DFT results

r2SCAN+D4 predicts that a (111)-oriented slab of Ca-Cd compound CaCd$_3$ (about 13 Å thick) has a calculated bandgap of 0.00 eV.
MACE-MPA-0+D3(BJ) (machine-learned potential) predicts that the (100) surface plane of wurtzite-derived magnesium germanium nitride (11.0 Å film) has a specific surface energy of 2.10 J/m².